DFT results

transition-state theory on rev-vdW-DF2//r²SCAN+rVV10 gives the reaction benzaldehyde → C7H6O(CH3)* (in which the surface's Si-C bond parts, with what it took from the surface in brackets) on methylated amorphous SiO2 (a model of SiOCH), with 2.8 Si-CH3 and 1.4 OH per nm² (1.45 nm² cell, gas at 10 Pa) (remark: this method missed its lab check on sticking probabilities; a lower, reacted state exists; one patch of a glass that a learned potential made; the slab may have a lower form; with estimated vibrations) a log10 of the rate constant of the reaction from the adsorbed state in s⁻¹ (250 °C) of -15.2.